Simulation summary

compound  symmetry  theory  result  experiment
rhombohedral ordered Rb2S0.5Te0.5  #166  PET-OMat-S (machine-learned potential)  elastic constant C44 7.40 GPa; Poisson's ratio (Hill average) 0.304; longitudinal speed of sound in a polycrystal 2.657 km/s; transverse speed of sound in a polycrystal 1.410 km/s; elastic Debye temperature 130.6 K  -
Ti2HfMo2  R-3m  MACE-MPA-0 (machine-learned potential)  elastic constant C44 60.46 GPa; Poisson's ratio (Hill average) 0.340; longitudinal speed of sound in a polycrystal 4.962 km/s; transverse speed of sound in a polycrystal 2.442 km/s; elastic Debye temperature 316.1 K  -
tetragonal Cu2AuBiSe4  #121  SevenNet-0 (machine-learned potential)  elastic constant C44 7.92 GPa; highest zone-centre vibration of the computed cell 172.4 cm⁻¹; Poisson's ratio (Hill average) 0.444  -
trigonal ordered Ga0.5Al0.5Sb  #156  DFT-PBEsol  elastic constant C44 22.85 GPa; Poisson's ratio (Hill average) 0.267; Vickers hardness (empirical estimate) 4.383 GPa; longitudinal speed of sound in a polycrystal 4.327 km/s; transverse speed of sound in a polycrystal 2.439 km/s; elastic Debye temperature 263.1 K  Ga0.5Al0.5Sb (alloy, F-43m): Knoop hardness = 335 kgf/mm², or 3.29 GPa (polycrystal)
AuInTe2  I-42d  PBEsol+SOC  elastic constant C44 22.20 GPa; Poisson's ratio (Hill average) 0.358; longitudinal speed of sound in a polycrystal 3.140 km/s; transverse speed of sound in a polycrystal 1.476 km/s; elastic Debye temperature 155.0 K  -
rhombohedral ordered HfGa0.5Al1.5  #166  PET-OMAD-S (machine-learned potential)  elastic constant C44 84.81 GPa; Poisson's ratio (Hill average) 0.206; longitudinal speed of sound in a polycrystal 5.199 km/s; transverse speed of sound in a polycrystal 3.164 km/s; elastic Debye temperature 407.0 K  -
tetragonal Ti4CoCu3  #99  MACE-MPA-0 (machine-learned potential)  elastic constant C44 82.91 GPa; Poisson's ratio (Hill average) 0.330; longitudinal speed of sound in a polycrystal 5.931 km/s; transverse speed of sound in a polycrystal 2.990 km/s; elastic Debye temperature 412.5 K  -
trigonal SrLaAg2Bi2  #164  PET-MAD-S 1.6 (machine-learned potential)  elastic constant C44 21.67 GPa; Poisson's ratio (Hill average) 0.283; longitudinal speed of sound in a polycrystal 2.972 km/s; transverse speed of sound in a polycrystal 1.636 km/s; elastic Debye temperature 175.8 K  -